Calculated properties

WPt2 (space group Immm), (011) single crystal, in-plane transport perpendicular to [100], fully diffuse surface scattering (p = 0) by r²SCAN + a Boltzmann size-effect model (remark: not checked against measurements; its bulk resistivity comes from a calculation that missed its lab check) -> 295 K resistivity of a 5 nm-thick film 54.8 micro-ohm cm, 295 K resistivity of a 10 nm-thick film 44.5 micro-ohm cm, 295 K resistivity of a 20 nm-thick film 39.3 micro-ohm cm